Computed values

At the HSE06 hybrid DFT level, rhombohedral LiCaCl3 (space group R3c) shows a calculated bandgap of 7.17 eV.

According to vdW-DF-cx, orthorhombic In4AlBP2Bi4 (space group C222) (2 + 2 superlattice) (remark: doubtful: it includes the strain energy of another functional's geometry) has a heat of formation of 0.19 eV per atom.